We ran r2SCAN-D4//PBE0-D3(BJ) on the gas-phase reaction Al(C2H5)F2 → AlHF2 + C2H4 (remark: the same calculation in ωB97M-V missed its lab check on main-group barriers) and found that its transition-state enthalpy relative to reactants at 298 K, one step is 146.2 kJ mol⁻¹.
When the gas-phase reaction Zr(nPr)4 → ZrH(nPr)3 + propene is calculated with ωB97M(2)//ωB97M-V (remark: not checked against measurements; the saddle lies below the separated products), the H<sub>TS</sub> − H<sub>reactants</sub> at 298 K, single step is 87.4 kJ mol⁻¹.
We ran rev-vdW-DF2//PBE0-D3(BJ) on the gas-phase reaction Co(EtCp)2 → Co(EtCp)(CH3) + cyclo[C(CH2)CHCHCHCH] (remark: the same calculation in ωB97M-V missed its lab check on main-group barriers; the saddle lies below the separated products; a ground state's spin is unsure; a bond opens before this saddle, over an unknown barrier; the products need a change of spin) and found that its transition-state enthalpy relative to reactants at 298 K, one step is 232.4 kJ mol⁻¹.
When the gas-phase reaction Nb(N(CH3)2)5 → Nb(CH3NCH2)(N(CH3)2)3 + HN(CH3)2 is calculated with optB88-vdW//PBE0-D3(BJ) (remark: the same calculation in ωB97M-V missed its lab check on main-group barriers), the transition-state enthalpy relative to reactants at 298 K, one step is 119.5 kJ mol⁻¹.